| Compound | Case | Functional | Remark | Result | expt. |
|---|---|---|---|---|---|
| Ti₃C₂Cl₂ contact to ML antimonene | - | r2SCAN+rVV10 with HSE06 band edges | this method failed a lab check: a barrier's change between two contacts, against spectra | electron barrier 1.164 eV; hole barrier 0.305 eV | - |
| ZrIr₃ deposited on AlN(0001) | - | r2SCAN with HSE06 band edges | this method failed its lab check | electron barrier 2.96 eV; hole barrier 2.64 eV | - |
| monoclinic ZrS₃(001) on a triclinic CaGe₂O₅(101̄) substrate | - | r2SCAN+rVV10 with HSE06 band edges | - | valence offset (film less substrate) -0.01 eV; conduction offset (film less substrate) -2.71 eV | - |
| P63/mmc Pt2B(0001) on I-42d CuGaS2(101) | - | r2SCAN+rVV10 with HSE06 band edges | this method failed a lab check: a barrier's change between two metals on one substrate | electron barrier 1.29 eV; hole barrier 0.90 eV | - |
| Fm-3m TbAs(100) on R-3c AlF3(11-20) | - | r2SCAN+rVV10 with HSE06 band edges | this method failed a lab check: a barrier's change between two metals on one substrate; 4f levels left out | electron barrier 2.98 eV; hole barrier 7.77 eV | - |
| Pm-3m Ca3BiN(100) on I4/mmm Ca4As2O(001) | - | r2SCAN+rVV10 | - | work of separation 1.04 J/m²; shortest distance across 2.19 Å; interface dipole -0.59 eV | - |
| NiGa deposited on AlN(101̄0) | - | r2SCAN with HSE06 band edges | this method failed its lab check | electron barrier 2.96 eV; hole barrier 2.65 eV | - |
| brookite-type TiO₂(110) covered by Ta(110) | - | r2SCAN+rVV10 | - | spacing 1.21 Å | - |
| cubic CdTe(110) on a tetragonal GeO₂(100) substrate | - | r2SCAN+rVV10 with HSE06 band edges | - | valence offset (film less substrate) 3.36 eV; conduction offset (film less substrate) 0.90 eV | - |
| tetragonal LaOF(100)/ML WSe₂ stack | - | r2SCAN+rVV10 | this method missed its lab check | electronic permittivity of the film along the normal 3.55 | - |
| CaAg on β-Ga2O3(100) | - | r2SCAN | - | interface energy -3.26 J/m² | - |
| Hf(0001) on Al2O3(100) (β-gallia structure) | - | r2SCAN+rVV10 | this method failed its lab check | work of separation 1.34 J/m²; work of adhesion (at most twice the metal's surface energy) 1.34 J/m²; contact angle 112 degrees | - |
| crystalline HfScN₂ on top of a-ZrO₂, interfacial oxygen 7 nm⁻² | - | r2SCAN | a learned potential made the glass | work function of the parted electrode 5.484 eV | - |
| amorphous Sc0.7Tb0.3O1.5 on SiGe | - | dielectric-dependent PBE0 | a learned potential made the glass; this method failed its lab check; 4f levels left out | calculated insulator gap 5.734 eV | - |
| interstitial Cl at the CoSi₂(001)/Si₀.₅Ge₀.₅(001) interface | 1.62×10¹⁴ cm⁻² | r2SCAN | a lone dopant may differ; an idealized interface; this method failed its lab check | shift of the electron barrier (doped less clean) -0.05 eV | - |
| PtZn deposited on 6H-SiC(0001̄) | - | r2SCAN | - | interface energy 1.34 J/m² | - |
| GaAs/Al0.5625Ga0.4375P0.5625Sb0.4375 on GaAs(001) | - | HSE06 with spin–orbit coupling | - | electron barrier from the first layer into the second 0.159 eV; hole barrier from the first layer into the second -0.094 eV; calculated first layer's gap 1.304 eV; calculated second layer's gap 1.369 eV | - |
| R-3m KHoS2(10-14) on Fm-3m PbS(110) | - | r2SCAN+rVV10 with HSE06 band edges | 4f levels left out | valence offset (film less substrate) -1.10 eV | - |
| a-TaYO₄/GaN interface | - | r2SCAN with hybrid band edges | a learned potential made the glass | hole barrier 1.154 eV | - |
| orthorhombic ScGe(010)/β-BeO₂H₂(011) stack | - | r2SCAN+rVV10 | - | shortest distance across 2.11 Å; interface dipole 0.83 eV | - |
| cubic Nb₃Pt(110)/cubic CdSe(110) stack | - | r2SCAN+rVV10 | this method failed a lab check: work of separation | work of separation 2.38 J/m² | - |
| cubic GaAs(100) on a tetragonal AlGaAs₂(001) [zincblende (100)] substrate, fit 4 | - | r2SCAN+rVV10 with dielectric-dependent hybrid r2SCAN band edges | not checked against measurements | valence offset (film less substrate) 0.28 eV; conduction offset (film less substrate) -0.23 eV | the interface of GaAs with Ga0.5Al0.5As: valence band offset 210 meV (GaAs's edge is the higher, deduced from modulation-doped p-channel heterojunction) |
| ZrSeS/HfS₂ heterobilayer | - | r2SCAN+rVV10 with HSE06 band edges | this method failed a lab check: barrier for holes | hole barrier from the lower sheet into the upper -0.626 eV | - |
| amorphous Hf0.9Si0.1O1.45N0.36 on Si | - | r2SCAN with hybrid band edges | a learned potential made the glass; this method failed its lab check | electron barrier 1.272 eV; hole barrier 2.552 eV | - |